Computed values

Task: estimate the DFT (PBE) result for Ca2Mg4AsBi3 (Cm, #8).
Answer: shortest center-to-vertex distance in the As coordination polyhedron 2.716 Å and longest As bond length in the first coordination shell 2.783 Å